Calculated properties

ZrSi3O8 [Fmm2, orthorhombic] was studied in DFT-PBE, where its density equals 2.010 g/cm³, its mean distance to the nearest neighbour equals 1.651 Å, its lattice constant a equals 5.487 Å, its lattice constant b equals 13.02 Å, its lattice constant c equals 14.03 Å and its mean distance from the Zr site to its 4 nearest neighbours equals 1.949 Å.